Nb3W3Ga2 in R32 by LDA (remark: doubtful: it includes the strain energy of another functional's geometry) -> ΔE_mix vs. Pm-3n W3Ga and Pm-3n Nb3Ga -1.320 meV atom⁻¹